Calculated properties

F diffusion along the coincidence interface between W (110) and the N-terminated (111) face of TiN, 14:13 surface unit cells, twist angle 0.8°, in-plane strain in TiN of 0.8% and -2.2% by DFT (PBEsol) (remark: the same calculation in r2SCAN missed its lab check; an idealized interface; metastable, as the host can rebuild around the defect) → relative stability of the F interstitial (energy above the lowest-energy F state there) 1.12 eV